Calculated properties

Q: What does r2SCAN give for H trapped at a vacancy of C in MoC (P-6m2) (H next to 6 Mo and 8 C, including the vacancy's formation, H taken from H2 gas, removed C referred to the pure element) (remark: not checked against measurements)?
A: The E_sol (no ZPE) is 2.03 eV and the solution energy E_sol including zero-point energy is 2.03 eV.

Task: estimate the r2SCAN result for an added Ru atom in a-Y₂Si₂O₇ (net charge +3, Fermi energy at midgap, cell average over ground-state sites) (remark: not checked against measurements; a learned potential made the glass).
Answer: dissolution energy relative to bulk Ru 4.26 eV and solution energy relative to a free Ru atom -2.01 eV

Task: estimate the RPBE on r2SCAN geometries result for tungsten at the silicon position (W_Si) in orthorhombic TiSi₂ (No. 70) (chemical potentials bounded by the elemental phases or spontaneous vacancy formation, competing compounds not considered) (remark: not checked against measurements).
Answer: heat of solution of bulk tungsten at the Ti-rich limit 1.13 eV and heat of solution of bulk tungsten at the Si-rich limit 1.91 eV

Q: What does HSE06 on r2SCAN geometries give for an added Ru atom in a-Si₂N₂O (charge state q = 0, lowest-energy site per supercell, averaged over supercells) (remark: not checked against measurements; a learned potential made the glass; the guest binds to a flaw of the glass in some cells; the glass settled further in some cells)?
A: The solution energy relative to a free Ru atom is -3.06 eV.

Q: What does optB86b-vdW on r2SCAN geometries give for Co on Ru's site in RuTi (Pm-3m) (rich limits set by the pure elements or spontaneous vacancies, ignoring other compounds) (remark: not checked against measurements)?
A: The heat of solution of bulk cobalt at the Ru-rich limit is 0.88 eV and the heat of solution of bulk cobalt at the Ti-rich limit is -0.65 eV.

Q: What does HSE06 on r2SCAN geometries give for an added Ru atom in a-In₂O₃ (net charge -1, Fermi energy at midgap, cell average over ground-state sites) (remark: not checked against measurements; a learned potential made the glass; charge or spin leaves the guest in some cells; an electronic state is unsure)?
A: The solution energy relative to a free Ru atom is -2.10 eV.

Task: estimate the r2SCAN result for aluminum at the zirconium position (Al_Zr) in cubic ZrN (No. 225) (chemical potentials bounded by the elemental phases or spontaneous vacancy formation, competing compounds not considered) (remark: not checked against measurements).
Answer: heat of solution of bulk aluminum at the Zr-rich limit 2.04 eV and heat of solution of bulk aluminum at the N-rich limit -0.18 eV

Q: What does rev-vdW-DF2 on r2SCAN+rVV10 geometries give for one Ar atom in SiO₂ (amorphous, ordinary density, from bond switching) (at the minimum-energy site of one simulation cell, centre 3.25 Å from the closest atom of the guest-free glass, closest contact Ar···O = 3.27 Å) (remark: not checked against measurements; the glass is a bond-switching model)?
A: The E(host + dissolved gas) − E(host) − E(free gas) is -0.25 eV.

Task: estimate the DD-PBE0 on r2SCAN geometries result for an added Ru atom in a-ZrO₂ (net charge +1, Fermi energy at midgap, cell average over ground-state sites) (remark: not checked against measurements; a learned potential made the glass).
Answer: solution energy relative to a free Ru atom -3.72 eV

Task: estimate the r2SCAN on r2SCAN+rVV10 geometries result for one CH4 molecule in amorphous-phase Si₄O₅N₂ (at the minimum-energy site of one simulation cell, centre 2.84 Å from the closest atom of the guest-free glass, closest contact H···O = 2.54 Å) (remark: not checked against measurements; a learned potential made the glass).
Answer: E(host + dissolved gas) − E(host) − E(free gas) 0.22 eV

Q: What does r2SCAN give for an added Sc atom in a-SiO₂ (net charge +2, Fermi energy at midgap, cell average over ground-state sites) (remark: not checked against measurements; a learned potential made the glass)?
A: The dissolution energy relative to bulk Sc is 0.14 eV and the solution energy relative to a free Sc atom is -3.87 eV.

Q: What does r2SCAN give for an extra Ru atom in amorphous Si4O5N2 (charge +2, Fermi level at mid-gap, mean over cells' lowest sites) (remark: not checked against measurements; a learned potential made the glass)?
A: The dissolution energy relative to bulk Ru is 5.48 eV and the solution energy relative to a free Ru atom is -0.79 eV.

Task: estimate the r2SCAN on r2SCAN+rVV10 geometries result for one CO2 molecule in methylated silica glass (SiCOH) with equal numbers of methyl groups and Si atoms (simulation cell Si₂₂C₂₂O₃₃H₆₆) (at the minimum-energy site of one simulation cell, centre 1.25 Å from the closest atom of the guest-free glass, closest contact O···H = 2.53 Å) (remark: not checked against measurements; the glass is a bond-switching model).
Answer: E(host + dissolved gas) − E(host) − E(free gas) -0.12 eV

Task: estimate the RPBE result for interstitial N in Ni (Fm-3m) (ferromagnetic, most stable site, N next to 6 Ni, N taken from NH3 with release of H2) (remark: this method missed its lab check on heats of solution).
Answer: E_sol (no ZPE) 1.94 eV and solution energy E_sol including zero-point energy 1.54 eV

Task: estimate the PBEsol on r2SCAN geometries result for Li on Si's site in Ti5Si3 (P63/mcm) (rich limits set by the pure elements or spontaneous vacancies, ignoring other compounds) (remark: not checked against measurements).
Answer: heat of solution of bulk lithium at the Ti-rich limit 1.46 eV and heat of solution of bulk lithium at the Si-rich limit 3.69 eV

Task: estimate the r2SCAN+rVV10 on rescaled r2SCAN geometries result for oxygen at an interstitial site (Oᵢ) in cubic Ni₃Al (No. 221) (most favorable position, O surrounded by 4 Ni and 2 Al atoms, with respect to O in gaseous O₂) (remark: not checked against measurements; run without spin, though r2SCAN would give the crystal moments).
Answer: E_sol (no ZPE) -0.50 eV and solution energy including r2SCAN zero-point energy -0.47 eV

Task: estimate the PBE0-D3(BJ) on r2SCAN+rVV10 geometries result for one CH4 molecule in glassy phosphosilicate network of composition Si₃₂P₄O₇₄ with 0.125 P atoms per Si (at the minimum-energy site of one simulation cell, centre 3.27 Å from the closest atom of the guest-free glass, closest contact H···O = 2.67 Å) (remark: not checked against measurements; the glass is a bond-switching model).
Answer: E(host + dissolved gas) − E(host) − E(free gas) -0.36 eV

Q: What does RPBE on rescaled r2SCAN geometries give for carbon at an interstitial site (Cᵢ) in orthorhombic TiSi (No. 62) (most stable site, C taken from diamond) (remark: not checked against measurements)?
A: The E_sol (no ZPE) is 1.57 eV.

Q: What does PBEsol on r2SCAN geometries give for cobalt at the tungsten position (Co_W) in trigonal W₂C (No. 162) (chemical potentials bounded by the elemental phases or spontaneous vacancy formation, competing compounds not considered) (remark: not checked against measurements)?
A: The heat of solution of bulk cobalt at the W-rich limit is 0.74 eV and the heat of solution of bulk cobalt at the C-rich limit is 0.64 eV.

Q: What does DD-PBE0 on r2SCAN geometries give for an interstitial Al atom in organosilicate glass (SiCOH) with one methyl per three Si atoms (charge state q = 0, lowest-energy site per supercell, averaged over supercells) (remark: not checked against measurements; the glass is a bond-switching model)?
A: The solution energy relative to a free Al atom is -1.22 eV.

Task: estimate the r2SCAN+rVV10 on rescaled r2SCAN geometries result for the V_Ti–B complex in tetragonal TiAl (No. 123) (relative to the vacancy-free host, B adjacent to 4 Ti and 8 Al, B₂H₆ as B source and H₂ as by-product, pure Ti as reservoir for the removed Ti) (remark: not checked against measurements; run without spin, though r2SCAN would give the crystal moments).
Answer: E_sol (no ZPE) 1.93 eV

Task: estimate the r2SCAN result for cobalt at the nitrogen position (Co_N) in cubic TiN (No. 225) (chemical potentials bounded by the elemental phases or spontaneous vacancy formation, competing compounds not considered) (remark: not checked against measurements).
Answer: heat of solution of bulk cobalt at the Ti-rich limit 3.14 eV and heat of solution of bulk cobalt at the N-rich limit 5.36 eV

Task: estimate the RPBE on rescaled r2SCAN geometries result for fluorine at an interstitial site (Fᵢ) in cubic PtAl₂ (No. 225) (most favorable position, F surrounded by 2 Al and 1 Pt atoms, with respect to F in gaseous F₂) (remark: not checked against measurements; a lower, broken-up form of the interstitial isn't counted).
Answer: E_sol (no ZPE) -1.33 eV and solution energy including r2SCAN zero-point energy -1.30 eV

Q: What does r2SCAN+rVV10 give for one N2 molecule in borophosphosilicate glass with three B and two P to 14 Si (modelled as Si28B6P4O75) (at one cell's lowest site, centred 3.13 Å from the nearest atom of the undisturbed glass, closest contact N to O 2.96 Å) (remark: not checked against measurements; the glass is a bond-switching model)?
A: The E(host + dissolved gas) − E(host) − E(free gas) is -0.29 eV and the ZPE correction to E_sol is 0.03 eV.

Q: What does r2SCAN give for molybdenum at the zirconium position (Mo_Zr) in hexagonal ZrB₂ (No. 191) (remark: not checked against measurements; may not be converged with the cell's size)?
A: The defect formation energy of dissolved Mo, chemical potentials fixed by bulk Mo and bulk Zr is 2.57 eV.

Task: estimate the PBEsol on r2SCAN geometries result for an added Ba atom in organosilicate glass (SiCOH), methyl-to-silicon ratio 2:3 (charge state q = 0, lowest-energy site per supercell, averaged over supercells) (remark: not checked against measurements; the glass is a bond-switching model).
Answer: dissolution energy relative to bulk Ba -0.03 eV and solution energy relative to a free Ba atom -2.15 eV

Q: What does RPBE on r2SCAN geometries give for an extra Al atom in amorphous Hf41Si11N48 (relaxed from the largest voids, mean over sites) (remark: not checked against measurements; a learned potential made the glass)?
A: The dissolution energy relative to bulk Al is 0.70 eV.

Q: What does r2SCAN give for Zn on Ta's site in TaC (Fm-3m) (remark: not checked against measurements)?
A: The defect formation energy of dissolved Zn, chemical potentials fixed by bulk Zn and bulk Ta is 3.43 eV.

Task: estimate the rev-vdW-DF2 on r2SCAN+rVV10 geometries result for one Kr atom in amorphous-phase Si₂N₂O (at the minimum-energy site of one simulation cell, centre 2.4 Å from the closest atom of the guest-free glass, closest contact Kr···O = 2.65 Å) (remark: not checked against measurements; a learned potential made the glass).
Answer: E(host + dissolved gas) − E(host) − E(free gas) 1.54 eV

Task: estimate the r2SCAN+rVV10 result for one Kr atom in hydrogenated a-SiCN containing 39 atom % H (Si₃₆N₂₂C₂₈H₅₄ supercell) (at the minimum-energy site of one simulation cell, centre 2.37 Å from the closest atom of the guest-free glass, closest contact Kr···H = 2.42 Å) (remark: not checked against measurements; the glass is a bond-switching model).
Answer: E(host + dissolved gas) − E(host) − E(free gas) -0.03 eV and ZPE correction to E_sol 0.01 eV

Task: estimate the r2SCAN+rVV10 result for one He atom in amorphous SiO₂ with one OH group per six Si atoms (Si₃₆O₇₅H₆ model) (at the minimum-energy site of one simulation cell, centre 2.94 Å from the closest atom of the guest-free glass, closest contact He···O = 2.96 Å) (remark: not checked against measurements; the glass is a bond-switching model).
Answer: E(host + dissolved gas) − E(host) − E(free gas) -0.05 eV and ZPE correction to E_sol 0.02 eV

Task: estimate the r2SCAN on r2SCAN+rVV10 geometries result for one CH4 molecule in organosilicate glass (SiCOH) with CH3/Si = 1/3 (Si₃₀C₁₀O₅₅H₃₀ model) (site of lowest insertion energy in one supercell, nearest atom of the unperturbed glass 3.06 Å from its center, tightest contact H–H 2.83 Å) (remark: not checked against measurements; the glass is a bond-switching model).
Answer: E(host + dissolved gas) − E(host) − E(free gas) -0.10 eV